Compound; Symmetry; Method; Remark; Result
Li2Pd; P6/mmm; r2SCAN with spin–orbit coupling; The undoped crystal's own electrons and holes change the coefficient by 10 μV/K or more up to 10²¹ per cm³ at 300 K, up to 10²¹ at 600 K and up to 10²¹ at 900 K, and the second set's often at heavier doping and lower temperature too. Those values, of which some even have their sign reversed, hang on the overlap, and on giving electrons and holes the same relaxation time. HSE06 gives these bands no gap; "undoped conductivity over relaxation time (300 K) 750 ×10¹⁸ per Ω m s; undoped conductivity over relaxation time (600 K) 740 ×10¹⁸ per Ω m s; undoped conductivity over relaxation time (900 K) 740 ×10¹⁸ per Ω m s"
Ag2AsPS4; P1; r2SCAN+rVV10; -; isochoric specific heat at 298 K 0.400 J/(g K)